Computed values

transition-state theory on ωB97M-V//r2SCAN+rVV10 predicts that the reaction O-Ni(EtCp)* + H2O → O-Ni(OH)* + EtCpH (co-reactant's ligand exchange; following O-H* + Ni(EtCp)2 → O-Ni(EtCp)* + EtCpH; the grafted Ni is bonded to one O and one OH of the surface) on α-cristobalite SiO2(101) surface with a single-silanol density of 4.9 nm⁻² (1.63 nm² cell) (remark: r2SCAN+rVV10 missed its lab check on barriers; a lower path may exist; the products lie above the transition state) has a log10(rate/s⁻¹) per free site from the gas at 1 Torr, 100 °C of -5.4, a log10(rate/s⁻¹) per free site from the gas at 1 Torr, 200 °C of -3.9, a log10(rate/s⁻¹) per free site from the gas at 1 Torr, 300 °C of -2.9, a log10(rate/s⁻¹) per free site from the gas at 1 Torr, 400 °C of -2.1, a log10[k(100 °C)/s⁻¹], starting from the adsorbed state of -3.7 and a log10[k(200 °C)/s⁻¹], starting from the adsorbed state of -0.2.
transition-state theory on HSE06-D3(BJ)//r2SCAN+rVV10 with a ωB97M-V cluster correction gives the etch step (*Ge)GeH3 + HF(g) → *GeH + GeH3F(g) (HF breaking the last Ge-Ge back bond) on Ge(111) surface with each topmost Ge atom bonded to one H atom (1.25 nm² cell) (remark: r2SCAN+rVV10 missed its lab check on barriers) a log10(r/s⁻¹) for barrier crossing per vacant site from the gas at 1 Torr and 25 °C of -26.9, a log10(r/s⁻¹) for barrier crossing per vacant site from the gas at 1 Torr and 250 °C of -14.3, a log10(r/s⁻¹) for barrier crossing per vacant site from the gas at 1 Torr and 600 °C of -7.4 and a log base 10 of the per-second reaction rate constant of the adsorbed species at 25 °C of -19.8.
transition-state theory on rev-vdW-DF2//r2SCAN+rVV10 predicts that the etch step F2(g) → F (on a further Si) + F (on the site's own Si), with the surface's Ge-Si and Si-Ge parted (the first reaction of F2 near the Si-Si back bond of (*Ge)(*Si)SiF2; once the site has reacted with 1 F2) on (100) surface of Si0.5Ge0.5 in the 2×1 reconstruction with one F at each end of every dimer (at a site with one Si that starts bonded to F at 1.59, F at 1.59, Si at 2.34 and Ge at 2.38 Å, 1.22 nm² cell) (remark: r2SCAN+rVV10 missed its lab check on barriers; another bond may react more easily; one random arrangement of the alloy; the saddle may be that of another motion) has a log10(r/s⁻¹) for barrier crossing per vacant site from the gas at 1 Torr and 25 °C of 4.5, a log10(r/s⁻¹) for barrier crossing per vacant site from the gas at 1 Torr and 250 °C of 4.0 and a log10(r/s⁻¹) for barrier crossing per vacant site from the gas at 1 Torr and 600 °C of 4.0.
transition-state theory on HSE06-D3(BJ)//r2SCAN+rVV10 gives the reaction N-H* + SiCl4 → N-SiCl3* + HCl (first ligand exchange) on beta-Si3N4 (0001) surface, 6.0 NH2/nm² + 6.0 NH/nm² (1.50 nm² cell) (remark: r2SCAN+rVV10 missed its lab check on barriers; a lower path may exist) a log10(rate/s⁻¹) per free site from the gas at 1 Torr, 100 °C of 3.2, a log10(rate/s⁻¹) per free site from the gas at 1 Torr, 200 °C of 2.7, a log10(rate/s⁻¹) per free site from the gas at 1 Torr, 300 °C of 2.4 and a log10(rate/s⁻¹) per free site from the gas at 1 Torr, 400 °C of 2.2.
transition-state theory on HSE06-D3(BJ)//r2SCAN+rVV10 predicts that the ligand transfer F* + AlCl(CH3)2 → Cl* + AlF(CH3)2, which hands Cl to a top Zr atom (originally bonded to 6 F) on β-phase ZrF4(-111) (1.80 nm² cell) (remark: r2SCAN+rVV10 missed its lab check on barriers; a barrierless path may exist; a higher saddle may lie on the way; a lower path may exist; the products lie above the transition state) has a log10(rate/s⁻¹) per free site, from the gas at 1 Torr and 350 °C of 4.3, a log10 of the kinetic constant in s⁻¹ for the adsorbed molecule passing over the barrier at 150 °C of 4.3, a log10 of the kinetic constant in s⁻¹ for the adsorbed molecule passing over the barrier at 250 °C of 6.0 and a log10 of the kinetic constant in s⁻¹ for the adsorbed molecule passing over the barrier at 350 °C of 7.2.